Calculations on HfMo$_{2}$Mn in F$\bar{4}$3m, #216 with PBEsol yield a volume per atom of 15.1 Å³ per atom.
With r2SCAN, we obtain for CuMoO$_{4}$ (copper(II) molybdate) in Cmcm, #63 (under uniaxial strain of +2.4% in the [100] direction) a largest local magnetic moment (spin contribution) of 0.689 μ_B, a strain energy of 3.922 meV atom⁻¹ and a stress along the uniaxial loading direction (positive for tension) of 4.203 GPa.
Calculations on alpha-iron (under uniaxial strain of -0.8% in the [111] direction) with PBEsol yield a unit-cell parameter a of 2.781 Å, a volumetric mass density of 8.624 g cm⁻³, an avg. NN distance r$_{NN}$ of 2.392 Å, a shortest Fe nearest-neighbour distance of 2.392 Å, a d$_{max}$ from Fe to its first coordination shell of 2.414 Å and an average transverse strain of 0.204 %. Measurements on unstrained Fe (Im-3m) find a = 2.87 Å (approximate). Measurements on unstrained Fe (α, bcc, Im-3m) find a density of 7.87 g/cm³ (298 K).
With rVV10, we obtain for rhombohedral erbium oxyfluoride a largest local magnetic moment (spin contribution) of 2.899 μ_B.
With HSE12s, we obtain for Ni3Se4 in Fd-3m a density of states within about 0.4 eV of the Fermi energy of 0.428 states/eV per atom.
With mBEEF, we obtain for V$_{3}$C in Pnma, #62 a density of states within about 0.4 eV of the Fermi energy of 0.761 states/eV per atom.
Calculations on Hf$_{3}$Co$_{8}$Cu in R3m, #160 with optB88-vdW yield a density of states within about 0.4 eV of the Fermi energy of 1.318 states/eV per atom, a spin polarization around the Fermi energy of -33.08 % and a largest local magnetic moment (spin contribution) of 0.827 μ_B.
Calculations on Pt$_{3}$AgRu$_{4}$ in P2/m, #10 with PBEsol yield a density of states within about 0.2 eV of the Fermi energy of 1.101 states/eV per atom.
Calculations on CsIn$_{3}$ in I$\bar{4}$m2, #119 (under uniaxial strain of -1.5% in the [001] direction) with HSE06 yield a calculated E$_{g}$^dir of 0.433 eV, a strain energy of 1.473 meV atom⁻¹ and a stress along the uniaxial loading direction (positive for tension) of -0.832 GPa.
Calculations on Sc$_{2}$Rh$_{4}$SnGe in P4/nmm, #129 with r2SCAN yield a shear modulus (VRH average) of 76.06 GPa, a Young's modulus (Voigt–Reuss–Hill average) of 199.7 GPa, an elastic tensor component C$_{11}$ of 257.1 GPa, an elastic tensor component C$_{12}$ of 133.1 GPa, an elastic tensor component C$_{13}$ of 145.6 GPa and an elastic tensor component C$_{33}$ of 236.9 GPa.
With evGW0@r2SCAN, we obtain for Ge$_{2}$Se$_{5}$ in C2/m, #12 a calculated E$_{g}$ of 1.57 eV.
With WC, we obtain for AuSn in Cmmm, #65 a density of states within about 0.2 eV of the Fermi energy of 0.440 states/eV per atom, an average v$_{F}$ of 11.73 10⁵ m/s and an energy relative to the P4/mmm phase of 3.83 meV atom⁻¹.